amorphous In-Ga-Zn oxide (In:Ga:Zn = 2:3:1), In atom (neighbours O at 2.13, 2.14, 2.17, 2.25 and 2.30 Å; H at 1.94 Å; nearest metal In at 3.16 Å; 1.94 Å from the defect) at an O vacancy holding one H (charge 0; as H on metal; the missing O was bonded to 3 In; nearest metals In at 2.0 Å, In at 2.1 Å, Ga at 2.4 Å, In at 2.6 Å and Ga at 3.1 Å); r²SCAN (remark: a learned potential made the glass; it may ionize in a larger cell; this form is never the stable one in HSE06); Ns↑ − Ns↓ in the atom's PAW sphere 0.009 electrons; p-electron spin moment of the atom within its PAW sphere 0.009 electrons; d spin density integrated over the atom's PAW sphere 0.003 electrons
amorphous In-Ga-O with In:Ga = 1:5, In atom (neighbours O at 2.10, 2.15, 2.18, 2.18, 2.21 and 2.42 Å; nearest metal Ga at 2.98 Å; 3.75 Å from the defect) at an O vacancy holding one H (charge 0; as H on metal; the missing O was bonded to 3 Ga; nearest metals Ga at 2.1 Å, Ga at 2.3 Å, Ga at 2.5 Å, Ga at 3.2 Å and In at 3.4 Å); HSE06 on r²SCAN geometries (remark: a learned potential made the glass; this form is never the stable one in HSE06); Ns↑ − Ns↓ in the atom's PAW sphere 0.002 electrons; p-electron spin moment of the atom within its PAW sphere 0.000 electrons; d spin density integrated over the atom's PAW sphere 0.000 electrons
amorphous Ga-Zn-O with Ga:Zn = 2:1, Ga atom (neighbours O at 1.83, 1.90, 2.00 and 2.00 Å; nearest metal Ga at 2.83 Å; 2.13 Å from the defect) at an O vacancy (charge +1; the missing O was bonded to 3 Ga; nearest metals Ga at 1.6 Å, Ga at 2.1 Å, Ga at 2.2 Å, Ga at 3.1 Å and Zn at 3.3 Å); HSE06 on r²SCAN geometries (remark: a learned potential made the glass; this form is never the stable one in HSE06); Ns↑ − Ns↓ in the atom's PAW sphere 0.015 electrons; p-electron spin moment of the atom within its PAW sphere 0.037 electrons; d spin density integrated over the atom's PAW sphere 0.014 electrons
amorphous Ga-Zn-O with Ga:Zn = 5:1, O atom (neighbours Ga at 1.81 Å (which has 4 O), Zn at 1.90 Å (4 O), Zn at 1.97 Å (5 O); 2.46 Å from the defect) at an O vacancy with two H 3.8 and 4.0 Å away (charge +1; as unbonded H and H on metal; the missing O was bonded to 3 Ga; the metals nearest to the vacant site are Ga at 1.7 Å, Ga at 2.1 Å, Ga at 2.5 Å, Ga at 3.0 Å and Ga at 3.4 Å); HSE06 on r²SCAN geometries (remark: a learned potential made the glass; this form is never the stable one in HSE06); Ns↑ − Ns↓ in the atom's PAW sphere 0.003 electrons; p-electron spin moment of the atom within its PAW sphere 0.046 electrons
In-Ga-Zn oxide (amorphous, 1:3:2 metal atomic ratio), O atom (neighbours Ga at 1.85 Å (which has 4 O), Ga at 1.90 Å (3 O), In at 2.16 Å (5 O), Zn at 2.40 Å (5 O); 3.81 Å from the defect) at an O vacancy holding one H (charge 0; as H on metal; the missing O was bonded to 2 Ga and 1 Zn; nearest metals Ga at 2.0 Å, Zn at 2.0 Å, Ga at 2.1 Å, Ga at 3.4 Å and Zn at 3.9 Å); LAK on r²SCAN geometries (remark: a learned potential made the glass; this form is never the stable one in HSE06); Ns↑ − Ns↓ in the atom's PAW sphere 0.007 electrons; p-electron spin moment of the atom within its PAW sphere 0.052 electrons
amorphous In-Ga-Zn oxide (In:Ga:Zn = 10:1:1), In atom (neighbours O at 2.10, 2.11, 2.13, 2.14 and 2.26 Å; nearest metal In at 3.15 Å; 4.48 Å from the defect) at an O vacancy (charge +1; the missing O was bonded to 2 In and 1 Ga; nearest metals In at 1.8 Å, In at 2.2 Å, Ga at 2.8 Å, In at 3.2 Å and In at 3.5 Å); HSE06 on r²SCAN geometries (remark: a learned potential made the glass; it may ionize in a larger cell; this form is never the stable one in HSE06); Ns↑ − Ns↓ in the atom's PAW sphere 0.003 electrons; p-electron spin moment of the atom within its PAW sphere 0.002 electrons; d spin density integrated over the atom's PAW sphere 0.001 electrons
amorphous Ga-Zn-O with Ga:Zn = 1:2, Zn atom (neighbours O at 1.93, 2.00, 2.06 and 2.11 Å; nearest metal Zn at 2.70 Å; 3.72 Å from the defect) at an O vacancy holding one H (charge 0; as H on metal; the missing O was bonded to 1 Ga and 3 Zn; nearest metals Ga at 2.0 Å, Zn at 2.0 Å, Zn at 2.5 Å, Zn at 2.5 Å and Zn at 2.8 Å); HSE06 on r²SCAN geometries (remark: a learned potential made the glass; this form is never the stable one in HSE06); Ns↑ − Ns↓ in the atom's PAW sphere 0.002 electrons; p-electron spin moment of the atom within its PAW sphere 0.003 electrons; d spin density integrated over the atom's PAW sphere 0.002 electrons
Ga2O3 in the amorphous phase, Ga atom (neighbours O at 1.83, 1.84 and 1.91 Å; H at 1.58 Å; nearest metal Ga at 3.04 Å; 1.58 Å from the defect) at an O vacancy with one H 3.4 Å away (charge 0; as H on metal; the missing O was bonded to 3 Ga; the metals nearest to the vacant site are Ga at 2.2 Å, Ga at 2.4 Å, Ga at 2.6 Å, Ga at 3.1 Å and Ga at 3.3 Å); HSE06 on r²SCAN geometries (remark: a learned potential made the glass; this form is never the stable one in HSE06); Ns↑ − Ns↓ in the atom's PAW sphere 0.001 electrons; p-electron spin moment of the atom within its PAW sphere 0.008 electrons; d spin density integrated over the atom's PAW sphere 0.000 electrons
amorphous InGaZnO4 of low density (5.24 g/cm³), Zn atom (neighbours O at 1.88 and 1.95 Å; H at 1.75 Å; nearest metal Ga at 2.83 Å; 1.74 Å from the defect) at an O vacancy holding one H (charge 0; as H on metal; the missing O was bonded to 2 In, 1 Ga and 1 Zn; nearest metals Zn at 1.7 Å, Ga at 1.9 Å, In at 2.3 Å, In at 2.6 Å and In at 3.9 Å); HSE06 on r²SCAN geometries (remark: a learned potential made the glass; this form is never the stable one in HSE06); Ns↑ − Ns↓ in the atom's PAW sphere 0.026 electrons; p-electron spin moment of the atom within its PAW sphere 0.041 electrons; d spin density integrated over the atom's PAW sphere 0.010 electrons
amorphous In-Ga-Zn oxide (In:Ga:Zn = 1:4:1), O atom (neighbours Ga at 1.90 Å (which has 4 O), Zn at 1.99 Å (3 O), Zn at 2.12 Å (4 O), Ga at 2.34 Å (4 O); 2.42 Å from the defect) at an O vacancy (charge +1; the missing O was bonded to 2 Ga and 1 Zn; nearest metals Ga at 1.7 Å, Zn at 1.7 Å, Ga at 2.9 Å, Ga at 3.1 Å and Ga at 3.3 Å); LAK on r²SCAN geometries (remark: a learned potential made the glass; this form is never the stable one in HSE06); Ns↑ − Ns↓ in the atom's PAW sphere 0.017 electrons; p-electron spin moment of the atom within its PAW sphere 0.122 electrons
amorphous In-Ga-O with In:Ga = 1:2, O atom (neighbours Ga at 1.86 Å (which has 4 O), Ga at 1.97 Å (4 O), Ga at 2.07 Å (5 O); 1.7 Å from the defect) at an O vacancy holding one H (charge 0; as H on metal; the missing O was bonded to 4 Ga; nearest metals Ga at 1.7 Å, Ga at 2.0 Å, Ga at 2.1 Å, Ga at 2.1 Å and Ga at 3.3 Å); LAK on r²SCAN geometries (remark: a learned potential made the glass; this form is never the stable one in HSE06); Ns↑ − Ns↓ in the atom's PAW sphere 0.009 electrons; p-electron spin moment of the atom within its PAW sphere 0.085 electrons
amorphous In-Zn-O with In:Zn = 1:5, H atom (neighbours Zn at 1.75 Å (which has 3 O), Zn at 1.80 Å (3 O); nearest O at 2.70 and 2.79 Å) at an O vacancy holding one H (charge 0; as H on metal; the missing O was bonded to 1 In and 3 Zn; nearest metals Zn at 1.9 Å, Zn at 2.2 Å, Zn at 2.2 Å, In at 2.7 Å and Zn at 3.1 Å); HSE06 on r²SCAN geometries (remark: a learned potential made the glass; it may ionize in a larger cell; this form is never the stable one in HSE06); Ns↑ − Ns↓ in the atom's PAW sphere 0.005 electrons